DFT results

compound; space group; method; volume [Å³ per atom]
NbMoB2; Amm2; HSE06; 10.7
Nb4MoWC2N4; Cm; r2SCAN+SOC; 10.8